Simulation summary

crystal	space group	method	result	measured
rock-salt thallous chloride	Fm-3m	r2SCAN+rVV10	density 6.18 g/cm³; cohesive energy 3.01 eV/atom	density = 6.37 g/cm³ (NaCl structure); TlCl (Pm-3m): cohesive energy = 2.6 eV per atom
O6OsRb2Ta	Fm-3m	r2SCAN meta-GGA	volume 12.7 Å³/atom	-
BaMoF5	C2/c	r2SCAN+U	largest atomic moment 1.71 μB; magnetisation 0.00 T; lead of parallel spins over the best other order -5 meV per magnetic atom	-
AuBiRb2	P6_3/mmc	r2SCAN+rVV10	theoretical band gap 0.00 eV	-
BiEu2O2	I4/mmm	r2SCAN meta-GGA	density 7.99 g/cm³; energy above competing phases 54 meV/atom; cohesive energy 4.88 eV/atom; states at Fermi level 1.11 per eV per atom	-
AlCsO4Ti	C2/m	r2SCAN+rVV10	shear modulus 26 GPa; Young's modulus 65 GPa	-
C15 HfW2	-	r2SCAN meta-GGA	formation energy -0.17 eV/atom	-
Ca2N4SrU	Fmm2	r2SCAN meta-GGA	volume 15.7 Å³/atom	-